Simulation summary

DFT-PBEsol predicts that Ca<sub>2</sub>RhCuN in P4/mmm has a DOS near E<sub>F</sub> (about ±0.2 eV) of 0.407 states/eV per atom, a G<sub>Hill</sub> of 44.91 GPa, a Hill Young's modulus E<sub>H</sub> of 114.3 GPa, an elastic constant C<sub>11</sub> of 134.7 GPa, an elastic constant C<sub>12</sub> of 20.16 GPa and an elastic constant C<sub>13</sub> of 43.85 GPa.